DFT results

Task: estimate the PET-OMAD-S (machine-learned potential) result for NaO₈W₂Y (I4̄, no. 82) (cell parameters taken from NaBiW₂O₈) (remark: without LO-TO splitting).
Answer: highest phonon wavenumber at q = 0 (without LO–TO splitting) 889 cm-1

Q: What does HSE06 give for CdZn2Se3 (P3m1) (at 4.5 GPa) (remark: without LO-TO splitting)?
A: The highest phonon wavenumber at q = 0 (without LO–TO splitting) is 248 cm-1.

Task: estimate the PBEsol result for AgPd₂Y (P4/mmm, no. 123) (remark: without LO-TO splitting).
Answer: highest phonon wavenumber at q = 0 (without LO–TO splitting) 194 cm-1

Task: estimate the PBEsol result for CaIrSn (P4/nmm) (at 6 GPa) (remark: without LO-TO splitting).
Answer: highest phonon wavenumber at q = 0 (without LO–TO splitting) 234 cm-1

Task: estimate the HSE06+D3(BJ) result for BiGaSe (P2₁/m, no. 11) (cell parameters taken from AlBiSe) (remark: without LO-TO splitting).
Answer: highest phonon wavenumber at q = 0 (without LO–TO splitting) 269 cm-1

Task: estimate the PET-OMat-S (machine-learned potential) result for AsBr₂Cd₄Sb (I4̄, no. 82) (cell parameters taken from Cd₄SbAsI₂) (remark: without LO-TO splitting).
Answer: highest phonon wavenumber at q = 0 (without LO–TO splitting) 204 cm-1

Task: estimate the HSE06 result for TiSi2-type titanium digermanide (uniaxially strained by -0.5% along [001]) (remark: without LO-TO splitting).
Answer: highest phonon wavenumber at q = 0 (without LO–TO splitting) 329 cm-1

Task: estimate the r²SCAN result for Nb₃Zn (Pm3̄m, no. 221) (cell parameters taken from Zr₃Zn) (remark: without LO-TO splitting).
Answer: highest phonon wavenumber at q = 0 (without LO–TO splitting) 157 cm-1

Q: What does r²SCAN give for AgMg2GaO4 (I-42m) (remark: without LO-TO splitting)?
A: The highest phonon wavenumber at q = 0 (without LO–TO splitting) is 651 cm-1.

Task: estimate the PBEsol result for tantalum digermanide (TaGe₂) (P6₂22, no. 180) (pressure: 20 GPa) (remark: without LO-TO splitting).
Answer: highest phonon wavenumber at q = 0 (without LO–TO splitting) 291 cm-1

Q: What does PBEsol give for Ag₂AuNi (R3m, no. 160) (remark: without LO-TO splitting)?
A: The highest phonon wavenumber at q = 0 (without LO–TO splitting) is 237 cm-1.

Q: What does r²SCAN give for spinel cadmium aluminum oxide (Fd3̄m, no. 227) (shear strain of +4.5% between the [110] and [001] directions) (remark: without LO-TO splitting)?
A: The highest phonon wavenumber at q = 0 (without LO–TO splitting) is 790 cm-1.